First-principles data

LiCoPO4 (C2/c)
functional: r²SCAN+U
electron band mass: 45.00 m₀

AsNdPd (P6₃/mmc, #194)
functional: r²SCAN
wavelength of the reflectance dip: 420 nm
reflectance at the dip minimum: 35 %

AgHf₂N (Cmcm, #63)
functional: r²SCAN
lightness (L*): 79
a*: 1
b* (CIELAB color): 6
CIELAB chroma C*: 6

Na2SnIr2S6 (C2/m)
functional: r²SCAN shifted to the HSE06 gap
optical absorption edge at 1 μm⁻¹ (direct transitions only): 2.86 eV
theoretical absorption threshold measured from the band-gap energy: 0.16 eV
optical absorption edge at 10 μm⁻¹ (direct transitions only): 3.00 eV
absorption coefficient at 589 nm from direct transitions: 0.00 per μm
limiting efficiency of a 0.5-micrometre-thick solar cell based on the direct absorption spectrum: 6.1 %

Ag₂MnS₄Sn (I-42m, #121)
functional: r²SCAN
Mn spin moment magnitude (with SOC): 4.20 μ_B

BaCu5Ga2 (Immm)
functional: r²SCAN
ratio of absorption cross-section to particle volume for a small sphere suspended in water at wavelengths of 400 to 700 nm: 26 μm²/μm³
ratio of absorption cross-section to particle volume for a small sphere suspended in water at wavelengths of 700 to 1350 nm: 3.1 μm²/μm³

Bi2NiCoO6 (P21/c)
functional: r²SCAN+U
density of electronic states at εF: 0.37 per eV per atom

As₂LaRh₂ (C2/m, #12)
functional: r²SCAN
elastic stiffness constant C44: 15.0 GPa
elastic stiffness constant C55: 64.9 GPa
elastic stiffness constant C66: 58.1 GPa
elastic stiffness constant C15: 28.6 GPa
elastic stiffness constant C25: 1.1 GPa
elastic stiffness constant C35: 7.0 GPa

AgNa₂PSe₄ (I-4, #82)
functional: r²SCAN+rVV10
splitting of the top two valence bands: 0.54 eV

BaO₆Se₂Zn (P2₁/c, #14)
functional: r²SCAN
rate of change of the band gap with pressure: -91.9 meV/GPa
theoretical volume deformation potential of the band gap aV: 2.76 eV
theoretical volume deformation potential of the minimum direct band gap: 3.19 eV
K: 30.0 GPa

Nb₈W (I4/mmm, #139)
functional: r²SCAN
lightness (L*): 79
a*: 2
b* (CIELAB color): -1
CIELAB chroma C*: 2

Mg₂PdPt (Cmmm, #65)
functional: r²SCAN
⟨V_Bader⟩(Mg): 5.3 Å³
⟨V_Bader⟩(Pd): 23.9 Å³
⟨V_Bader⟩(Pt): 27.6 Å³

AgCu₇ (P4/mmm, #123)
functional: r²SCAN
average Bader charge of Cu: 0.03 e
average Bader charge of Ag: -0.18 e

CsLuO₇P₂ (P2₁/c, #14)
functional: r²SCAN
bulk modulus B0: 45 GPa

Ag₂La₈Rh (C2/m, #12)
functional: r²SCAN
elastic stiffness constant C46: 1.5 GPa

Rh₂YZn₂ (P4/mbm, #127)
functional: r²SCAN
dNN(Zn–Zn): 2.44 Å
closest Rh–Zn contact distance: 2.59 Å
closest Y–Zn contact distance: 2.88 Å